LDA run on TiSc₂SrO₆ in R32, rhombohedral (remark: doubtful) finished: harmonic mean of the directional hole effective masses = 1.572 m0
optB88-vdW run on HfSi₅C₆ in P3m1, trigonal finished: harmonic mean of the directional hole effective masses = 0.492 m0